Calculated properties

Crystal & Case & Theory & Remark & Result \\
\hline
vacuum-separated HfO₂ (011) slab containing 8 cation planes and constructed from the non-centrosymmetric orthorhombic structure (space group Pca2_1) & polar axis ∥ c, double-sided H₂O adsorption at 3 per 37 Å² per face & r²SCAN+rVV10 & not checked against measurements & cation layer 7–8 spacing (numbering from the +P face) 1.811 Å \\
free-standing Hf₀.₅Zr₀.₅O₂ slab (parent phase: monoclinic P21/c, orientation: (011), cation layers: 8) & cations ordered in alternating Hf and Zr planes, 2 H₂O per surface, in-plane cell area 38 Å² & r²SCAN+rVV10 & not checked against measurements; sensitive to the arrangement of H & cation interlayer distance d_7,8, counted from the higher-vacuum-level face 1.553 Å \\
a free-standing (111) film of 8 cation layers cut from polar orthorhombic (Pca21) ZrO2 & polar axis c, bare & r²SCAN+rVV10 & not checked against measurements & cation layer 7–8 spacing (numbering from the +P face) 2.967 Å \\